Calculated properties

Calculations on CrMo₂O₁₂W (space group P1) with PBEsol yield a mean distance from Cr to its 6 nearest neighbours of 1.883 Å.